Computed values

At the transition-state theory on optB88-vdW//r2SCAN+rVV10 level, the reaction [C4H9O3P]H* + Ru(EtCp)(dmpd) → [C4H9O3P]Ru(EtCp)* + Hdmpd (Ru(EtCp)(dmpd) = (2,4-dimethylpentadienyl)(ethylcyclopentadienyl)ruthenium) at a full inhibitor layer of butylphosphonic acid (bound by BuPO3H2 + OH* → PC4H10O3* + H2O; 3.4 per nm²), less one molecule per cell, on amorphous SiO2 with 4.1 OH/nm² (in-plane cell area 1.45 nm², pressure of the gas 10 Pa) (remark: not checked against measurements; from a constrained structure, not a true saddle; one patch of a glass that a learned potential made; the slab has a lower form; with estimated vibrations) shows a log10 of the site-normalised net rate (s⁻¹) at 150 °C, parallel reactions not considered of 3.4, a log10 of the site-normalised net rate (s⁻¹) at 250 °C, parallel reactions not considered of 1.6 and a log10 of the site-normalised net rate (s⁻¹) at 350 °C, parallel reactions not considered of 1.9.